Simulation summary

Compound & Symmetry & Case & Theory & Result \\
\hline
LiCa2La3Co3Cu3 & C2 & - & optB88-vdW & density of states within about 0.4 eV of the Fermi level 0.720 states/eV per atom \\
CdIn2SiO6 & R3 & +2.25% biaxial strain in the (0001) plane, other dimensions held & r2SCAN & static dielectric constant 16 \\